Computed values

When the reaction Ni(tmeda)(C2H5)Cl* → Ni(tmeda)Cl* + C2H5* on Al-terminated NiAl(100) (tmeda: tetramethylethylenediamine) is calculated with RPBE//rev-vdW-DF2 (remark: a bond is so stretched that an adsorbate may be little more than its pieces; a pose with a barely broken bond is lower; no saddle, as the path falls straight to the products; the top lies below the separated reactants or products), the energy of the proposed path's top above the adsorbed reactant is -0.29 eV.
When an O atom (bonded to 2 In and 1 Ga; 3.47 Å from the defect) at interstitial H (charge -1; as H on metal; nearest metals Ga at 1.5 Å, Ga at 2.8 Å, Ga at 3.0 Å, Ga at 3.3 Å and In at 3.4 Å) in amorphous indium gallium oxide with an atomic In:Ga ratio of 1:2 is calculated with HSE06 on r²SCAN geometries (remark: such values missed their lab check; a learned potential made the glass; usually not the lowest form at this charge), the quadrupole coupling C_Q of ¹⁷O is 5.24 MHz.
We ran DD-PBE0 on HSE06 geometries on C on N's site next to Mg on Al's site in wurtzite AlN (P63mc) (charge 0, spin 1, about Cs symmetry, nucleus: Al with 3 N at 1.85 to 1.88 Å and 1 C at 2.01 Å, 2.01 Å from the atom with the most spin, mean of 2 alike) (remark: the ground state is unsure; the isotropic part lacks core polarization) and found that its isotropic ²⁷Al hyperfine coupling a is -5.10 MHz and its axial ²⁷Al hyperfine coupling b (A∥ = a + 2b) is 7.16 MHz.
When those unreacted O-H bonds that were held in place (5 per cell) around the step O-H* + Hf(MeCp)2Me(OMe) → O-Hf(MeCp)2Me* + MeOH on SiO2(101) (α-cristobalite, 4.9 single silanols/nm²) (supercell cross-section 1.6 nm²) is calculated with finite-field PBEsol (remark: not checked against measurements; each bond is taken as a local mode), the summed infrared intensity of their stretches (before the step, field normal to the surface) is 35 km/mol.
We ran HSE06-D3(BJ)//r²SCAN+rVV10 on the reaction Pd(en)* + 2 Cl* → Pd vacancy + PdCl2(en)(g) (en = ethylenediamine) at a top Pd atom (originally bonded to 4 Cl) on α-PdCl2(110) (1.55 nm^2 surface supercell) (remark: not checked against measurements) and found that its desorption energy of the etch product is 3.88 eV.
When randomly distributed Ti_Ru substitutional defects in elemental ruthenium (P6_3/mmc) (6.2 for every 100 atomic sites of the perfect crystal) is calculated with PBEsol, the shortest distance from Ti to the nearest Ti is 2.77 Å, the shortest distance from Ti to the nearest Ru is 2.55 Å and the shortest distance from Ru to the nearest Ru is 2.56 Å.
We ran r2SCAN on N on O's site next to a vacancy of La in rhombohedral LaAlO3 (R-3c) (charge +2) (remark: such values missed their lab check) and found that its initial-state O 1s binding-energy shift from the perfect crystal (one atom 3.3 Å from the defect's centre) is -0.23 eV, its initial-state O 1s binding-energy shift from the perfect crystal (one atom 3.6 Å from the defect's centre) is 0.04 eV, its initial-state O 1s binding-energy shift from the perfect crystal (one atom 3.8 Å from the defect's centre, the lower in value of 2 sorts there) is 0.46 eV, its initial-state O 1s binding-energy shift from the perfect crystal (one atom 3.8 Å from the defect's centre, the higher in value of 2 sorts there) is 0.53 eV, its initial-state O 1s binding-energy shift from the perfect crystal (one atom 3.9 Å from the defect's centre) is 0.36 eV and its initial-state O 1s binding-energy shift from the perfect crystal (one atom 4.1 Å from the defect's centre) is 0.37 eV.
We ran HSE06 ΔSCF on an O atom (bonded to 3 Si at 1.79 to 1.84 Å; 0.3 Å from the defect's centre; 1.0 Å into the 4H-SiC from the interface) at a C vacancy (charge +2; 0.8 Å into the 4H-SiC from the interface) in a stack of SiO2 layer on the 4H-SiC(11-20) surface (remark: atoms' shifts narrowly missed their lab check; one small model of the interface; atoms move off their sites; includes this model's interface dipole) and found that its core-level O 1s binding-energy shift (relative to the mean line inside the amorphous SiO2 without the defect) is 1.93 eV.
We ran LDA + Kubo-Greenwood on PBEsol geometries on randomly placed Si vacancies in Ni2Si (Pnma) (12.0 per 100 lattice sites, or 36% of the Si sites, begun with parallel moments, atoms at rest, averaged over directions) (remark: the lattice partly rebuilt itself on relaxing; not fully relaxed) and found that its residual resistivity of one spin channel alone (spin parallel to the starting moments) is 200 μΩ cm and its residual resistivity of one spin channel alone (spin antiparallel to the starting moments) is 200 μΩ cm.
When Co at the Ti position (Co_Ti) in anatase (titanium(IV) oxide) (charge -2, spin 3/2, about C2 symmetry, nucleus: O with 2 Ti at 1.83 to 1.92 Å and 1 Co at 2.02 Å, 2.02 Å from the atom with the most spin, mean of 2 alike) is calculated with r²SCAN on HSE06 geometries (remark: in a test radical the isotropic part was over 25% off the all-electron value), the isotropic ¹⁷O hyperfine coupling a is -15.5 MHz and the axial ¹⁷O hyperfine coupling b (A∥ = a + 2b) is -1.78 MHz.
When Ga at the Mg position next to a Mg vacancy defect (Ga_Mg–Vac_Mg) in periclase (magnesium monoxide) (charge 0, spin 1/2, about Cs symmetry, nucleus: O with 5 Mg at 2.00 to 2.06 Å, 3.05 Å from the atom with the most spin, mean of 2 alike) is calculated with HSE06 (remark: HSE06, which gave the structure, may spread the hole too far), the principal ¹⁷O hyperfine value (smallest in size) is 2.06 MHz, the principal ¹⁷O hyperfine value (middle in size) is 2.07 MHz, the principal ¹⁷O hyperfine value (largest in size) is -14.8 MHz and the core-polarization part of the isotropic ¹⁷O hyperfine coupling is 4.55 MHz.
When the reaction Rh(C2H4)(Cp)* → Rh(Cp)* + C2H4* on Rh(111) is calculated with harmonic transition-state theory on RPBE//rev-vdW-DF2 (remark: an adsorbate's ring lies on the surface, and has nearly left its metal), the log10 of the forward rate constant in s⁻¹ (200 °C) is 7.0, the log10 of the forward rate constant in s⁻¹ (300 °C) is 8.0 and the log10 of the forward rate constant in s⁻¹ (400 °C) is 8.7.
When the Ga(OH)2(H2O)-OZn(OH)(H2O)2 + H3PO4 reaction in water (Ga-O cleavage, cluster model of In, Ga, Zn or Sn oxide, e.g. IGZO, ITO) (with 3 extra water molecules treated explicitly, 1 mol L⁻¹ etchant, direct pathway involving no adduct) is calculated with B3LYP-D4/C-PCM (remark: this method missed its lab check; another path, with a much lower barrier, may be taken instead; the metal has fewer neighbors than in many solids, so may react far more easily than its film; the metal may hold too few waters; ωB97M-V's barriers on metals are below measured ones; forms with a further bridge, which can be much lower, were left out), the Gibbs energy rise at 25 °C (between the two points that set ωB97M-V's barrier) is 45.5 kJ/mol.
When Be on Si's site next to Be on Si's site in 4H-SiC (P63mc) (in its lowest form at each charge) is calculated with HSE06 (remark: it may have changed its form; not checked against measurements), the transition level above the valence band top at -2% biaxial strain in the (001) plane (0/-1) is 0.361 eV and the transition level above the valence band top at +2% biaxial strain in the (001) plane (0/-1) is 0.208 eV.
When a single Co adatom on Al(111) is calculated with transition-state theory on RPBE with r²SCAN+rVV10's prefactor (remark: the same calculation in r2SCAN+rVV10 missed its lab check on barriers; the adatom is metastable, as it's lower once it enters or rearranges the surface; functionals disagree on its spin; the prefactor is assumed, and may be tenfold off; only a scale, as the barrier is under 3 kT), the rate per path of exchange with a surface atom (250 °C) is 2.1e+11 s⁻¹ and the rate per path of exchange with a surface atom (400 °C) is 3.9e+11 s⁻¹.
When the Sn impurity in the coherent twin boundary (Σ3 [1-10](111) symmetric tilt) of FCC Ir (occupying Ir lattice sites, 5.21 solutes per nm²) is calculated with PBEsol + Landauer transport (remark: the same calculation in r2SCAN missed its lab check on pure metals' clean boundaries; may not be converged), the specific resistance added to the clean boundary's is 0.43 fΩ m², the specific resistance is 0.526 fΩ m², the mean electron reflection probability is 50.2 % and the Landauer conductance per area is 0.9542 ×10¹⁵ S/m².
When C on Si's site next to Ti on Si's site in beta-Si3N4 (P63/m) (net spin 1 μB at charge -1 and 0 μB at charge -2, in a metastable form at charge -2) is calculated with r2SCAN (remark: it has rearranged away from the named sites), the mass-weighted displacement ΔQ between the charge states (-1/-2) is 5.28 amu^½ Å and the largest displacement of an atom between the charge states (-1/-2) is 0.60 Å.
We ran rev-vdW-DF2 on SiH2I2 adsorbed on Si-terminated MnP-type RhSi(011) (axes b < a < c) precovered with 10.1 F per nm² (cell cross-section 1.58 nm^2) (remark: the surface itself rearranges; the layer rearranges into a lower form than its reference; the layer has a lower arrangement that the search missed; may include a further rebuilding of the surface) and found that its net Bader charge on the adsorbate is 0.47 e, its work function change on adsorption is -0.87 eV and its highest harmonic wavenumber of the adsorbate is 2262 cm-1.
We ran r²SCAN ΔSCF on r²SCAN+rVV10 geometries on a Si atom (bonded to 3 H and N) of intact adsorbed SiH3(NMe2) on Mo(110)-(2×1)-O (θ = 1/2, 3-fold hollow sites) (coverage = 0.89/nm2) (remark: its lab check passed, but had no case like this; at best metastable, as a reacted form is lower) and found that its core-level Si 2p3/2 binding energy (from the Fermi level, calibrated to one measured line) is 100.74 eV.
When Pt at the Hf position (Pt_Hf) in hafnium zirconate (Pc) (polar orthorhombic phase, Hf and Zr in alternate (001) planes, charge +1, spin 1/2, about C1 symmetry, nucleus: Pt with 6 O at 1.92 to 2.06 Å, part of the defect, 1.92 Å from the atom with the most spin) is calculated with DD-PBE0 on HSE06 geometries (remark: transition-metal guests' couplings missed their lab check; the orbital term is left out, and may be large), the axial ¹⁹⁵Pt hyperfine coupling b (A∥ = a + 2b) is -138 MHz.
We ran binary-encounter-Bethe (BEB) theory on G0W0 levels//ωB97X-D3(BJ) on gaseous SbFCl2 (name: dichlorofluoroantimony) (remark: not checked against measurements) and found that its electron-impact ionization rate coefficient (Maxwellian electrons, kT = 2 eV) is 1.9e-16 m³/s, its electron-impact ionization rate coefficient (Maxwellian electrons, kT = 3 eV) is 1.9e-15 m³/s, its electron-impact ionization rate coefficient (Maxwellian electrons, kT = 5 eV) is 1.4e-14 m³/s and its electron-impact ionization rate coefficient (Maxwellian electrons, kT = 10 eV) is 7.8e-14 m³/s.
When an isolated Rh adatom at a close-packed step edge of Pt(100) is calculated with transition-state theory on RPBE with r²SCAN+rVV10's prefactor (remark: the same calculation in r2SCAN+rVV10 missed its lab check on barriers; functionals disagree on its spin; the prefactor is assumed, and may be tenfold off), the rate per path of descending the step by exchange (25 °C) is 0.49 s⁻¹, the rate per path of descending the step by exchange (100 °C) is 180 s⁻¹, the rate per path of descending the step by exchange (250 °C) is 160000 s⁻¹ and the rate per path of descending the step by exchange (400 °C) is 6.6e+06 s⁻¹.
We ran r²SCAN with a full core hole on an O atom (neighbours Ga at 1.83 Å (which has 4 O), Zn at 1.98 Å (4 O), In at 2.25 Å (5 O)) in amorphous phase of In-Ga-Zn-O with 2:1:2 cation stoichiometry (no defects, quench #7, broadening = 1 eV, energy calibrated to expt. ZnO peak) (remark: not checked against measurements; a learned potential made the glass) and found that its peak cross-section of the O K-edge absorption (1st of 3 peaks) is 0.91 Mb, its peak cross-section of the O K-edge absorption (2nd of 3 peaks) is 1.02 Mb and its peak cross-section of the O K-edge absorption (3rd of 3 peaks) is 0.46 Mb.
We ran r²SCAN-D4//ωB97X-D3(BJ) on the gas-phase dissociative ionization e⁻ + Mn(OH)(hfac) → Mn(hfac) + OH⁺ + 2 e⁻ (hfac: hexafluoroacetylacetonato) (remark: not checked against measurements) and found that its thermochemical threshold energy at 0 K is 17.20 eV.